a free-standing (111) film of 5 cation layers cut from monoclinic (P21/c) ZrO2 (with 4 H2O taken up on each face per 49 Å² cell) was studied in r2SCAN+rVV10 (remark: not checked against measurements), where its mean bond length of OH bound to 2 cations (at the surface) equals 2.17 Å, its mean Bader charge of OH bound to 2 cations (at the surface) equals -0.70 e, its mean bond length of H2O bound to 1 cation (at the surface) equals 2.40 Å and its mean Bader charge of H2O bound to 1 cation (at the surface) equals 0.01 e.
a free-standing (001) film of 6 cation layers cut from monoclinic (P21/c) HfO2 (with 2 HF taken up on each face per 26 Å² cell) was studied in r2SCAN+rVV10 (remark: not checked against measurements; sensitive to the arrangement of H), where its mean bond length of OH bound to 2 cations (at the face with the lower vacuum level) equals 2.12 Å and its mean Bader charge of OH bound to 2 cations (at the face with the lower vacuum level) equals -0.64 e.